When a slab model of the orthorhombic Pca21 ZrO2 (100) surface (free-standing, 6 cation layers) (polar axis c, 1×2 cell, bare, doped with 1 Y for Zr and 1 interstitial H per 51 Å² cell, dopants in the middle layers) is calculated with r2SCAN on r2SCAN+rVV10 geometries (remark: not checked against measurements; the doped film is only metastable), the solution energy (taking up bixbyite Y2O3 and H2O and giving off monoclinic ZrO2) is 0.286 eV per Y and the magnitude of the change on doping in the vacuum-level step is 0.35 eV.